compound & symmetry & system & method & result \\
\hline
YCuP & P-6m2 & (11-20) surface, 11.7 Å film & PET-OMat-S (machine-learned potential) & specific surface energy 1.44 J/m² \\
gamma2-Mn5Al8 & R3m & Fe substituting for Mn (next to 6 Al and 6 Mn), 1 in 10 & DFT (PBEsol) & D(E) averaged from about 0.4 eV below to about 0.4 eV above EF 0.666 states/eV per atom; spin polarization near EF -9.74 %; net magnetic moment of the simulation cell (spin only) 2.192 μ_B; max. atomic spin moment ms 1.039 μ_B \\